[HSE] FrGaSSe(100) surface in P-1, no. 2, 11.1 Å thick: theoretical minimum direct band gap = 3.351 eV
[sX-LDA] Rb2HOCl in P21/m: theoretical minimum direct band gap = 4.736 eV
[HSE12] Pb2CdI6 in P-31m, sheet, 2 layers: theoretical minimum direct band gap = 3.654 eV
[r²SCAN] Y3Sc2AlN6 in C2/m: theoretical minimum direct band gap = 1.419 eV